First-principles data

formula  symmetry  case  method  remark  result
Hf2CN  No. 166  neutral carbon vacancy, supercell size: 28 atoms  revTPSS  -  density of states N(E) averaged over approximately E_F ± 0.4 eV 0.247 states/eV per atom
In2AlSbAs2  No. 156  neutral antimony vacancy, pure-element reservoirs, 24-atom supercell  DFT-PBEsol  doubtful  energy of formation 1.58 eV
Ti2CN  No. 166  -  DFT-r2SCAN  -  ΔH_f -1.54 eV/atom
bismuth antimonide (BiSb)  No. 11  (0 1 0) face, 4.5 Å thin film  DFT-PBE  -  E_vac − E_CBM 4.22 eV
(0 1 0) Y3Ru surface  No. 62  4.5 Å thin film  PW91  -  E_vac − E_F 1.79 eV
Ti3IrSi4  No. 6  -  DFT-r2SCAN  -  density of states N(E) averaged over approximately E_F ± 0.4 eV 0.513 states/eV per atom
InAl3As4  No. 215  germanium substitutional on aluminum, 1-in-12 replacement  DFT-r2SCAN  -  theoretical max. energy gap near E_F 1.061 eV; theoretical gap between the highest occupied and lowest unoccupied levels 0.000 eV
GST124 (GeSb2Te4)  No. 166  neutral tellurium vacancy (next to 3 Ge and 3 Te), supercell size: 28 atoms  DFT-PBEsol  -  average outward displacement of the defect's nearest neighbors 0.000 Å; maximum displacement of a host atom from its unrelaxed position 0.143 Å
InGa3Se2S2  No. 6  -  HSE06@PBE  -  theoretical smallest valence-to-conduction band gap at the same k-point 1.708 eV
(11-20) IrPtAu2 surface  No. 187  6.9 Å thin film  DFT (LDA)  -  avg. NN distance r_NN 2.599 Å; geometric slab thickness excluding atomic radii 5.630 Å; shortest nearest-neighbor distance 2.449 Å
SnSiO4  No. 65  nitrogen substitutional on oxygen (3-fold site), 1-in-16 replacement  DFT-PBEsol  -  unit cell dimension a 6.297 Å; lattice parameter b 6.463 Å; c-axis lattice parameter 2.959 Å; average distance from the impurity site to its closest neighbour 1.784 Å; change in average atomic volume 0.997 %
MgZn4O5  No. 166  neutral magnesium vacancy, supercell size: 40 atoms  DFT-r2SCAN  -  M_tot per cell 2 Bohr magnetons; largest atomic spin magnetic moment 0.144 Bohr magnetons
In3Al2GaN6  No. 157  -  DFT-PBE  doubtful: it includes the strain energy of another functional's geometry  InGaN2–InAlN2 mixing energy (P3m1 endmembers as reference) -1.170 meV/atom
Li4B2O5  C2/c  -  MACE-MPA-0 (machine-learned potential)  -  ΔH_f -2.40 eV/atom
indium monotelluride (InTe)  No. 194  neutral tellurium vacancy, Te-rich limit, 32-atom supercell  PET-OMat-S+D3(BJ) (machine-learned potential)  -  energy of formation 2.19 eV
NaLi3F4  No. 221  -  DFT-PBEsol  -  ρ 2.641 g cm⁻³; avg. NN distance r_NN 2.112 Å; unit cell dimension a 4.223 Å; average nearest-neighbor distance around Li (CN = 6) 2.112 Å; average nearest-neighbor distance around Na (CN = 6) 2.112 Å